Calculated properties

NaFe₂O₃ (space group #164) was studied in DFT (r2SCAN), where its maximum local moment m_max equals 3.59 μ_B, its magnetisation μ_0M equals 0.00 T, its magnitude of the spin polarization at the Fermi level equals 0.0 % and its FM stabilisation energy against the most favourable competing order equals -14 meV per magnetic atom.
Within hybrid DFT (HSE06), BeB₂N₂ (space group #156) is found to have a heat of formation of -0.63 eV atom⁻¹.
Within r2SCANh, ordered Ba₀.₂₅Sr₀.₇₅S (space group #221) is found to have a heat of formation of -2.46 eV atom⁻¹.
CuRhS4 (space group P21/c) was studied in DFT (r2SCAN), where its average volume per atom equals 15.9 Å^3/atom.
Within hybrid DFT (HSE06), La₃Cu₃Bi₄ (space group #220) is found to have a calculated direct gap E_g^dir of 0.60 eV.
Be₃NbN₃ (space group #164) was studied in DFT (r2SCAN), where its average volume per atom equals 7.9 Å^3/atom.
Measurements on Zr3Al2 (P42/mnm) find a density of 5.34 g/cm³ (X-ray density). Within DFT (r2SCAN), Zr3Al2 (space group P42/mnm) is found to have a density ρ of 5.31 g cm⁻³, a formation energy ΔE_cp relative to the most competing phases of 37 meV/atom, a cohesive energy E_c of 5.29 eV atom⁻¹ and an electronic density of states at the Fermi level N(E_F) of 0.96 per eV per atom.
Within r2SCAN+U, CaNiTeO₆ (space group #149) is found to have a net spin moment of 0.00 μB per atom.
In experiments on Ti2O3 (R-3c), the density is 4.56 g/cm³. Within r2SCAN+U+rVV10, Ti₂O₃ (space group #71) is found to have a density ρ of 4.27 g cm⁻³ and a formation energy ΔE_cp relative to the most competing phases of -41 meV/atom.
Experiment gives MnAs (P63/mmc) a saturation moment per atom of 1.7 μB (NiAs type). hexagonal MnAs was studied in DFT (r2SCAN), where its net spin moment equals 1.83 μB per atom.
Na₇Fe₃O₈ (space group #5) was studied in DFT (r2SCAN), where its heat of formation equals -1.63 eV atom⁻¹.
ReNClF5 (space group P21/m) was studied in r2SCAN+rVV10, where its density ρ equals 4.48 g cm⁻³, its formation energy ΔE_cp relative to the most competing phases equals 110 meV/atom and its cohesive energy E_c equals 4.05 eV atom⁻¹.
Within DFT (r2SCAN), pyrochlore Nd₂Zr₂O₇ (remark: 4f moments left out) is found to have a net spin moment of 0.00 μB per atom.
Rh3Be4 (space group R-3m) was studied in DFT (r2SCAN), where its heat of formation equals -0.49 eV atom⁻¹.
Within r2SCAN+U, cryolite-type Na₃CrF₆ (remark: the magnetic order is undecided) is found to have a maximum local moment m_max of 2.41 μ_B, a magnetisation μ_0M of 0.29 T and a FM stabilisation energy against the most favourable competing order of 0.0 meV per magnetic atom.
ScTi2Cl6 (space group C2) was studied in r2SCAN+U+rVV10, where its heat of formation equals -1.98 eV atom⁻¹.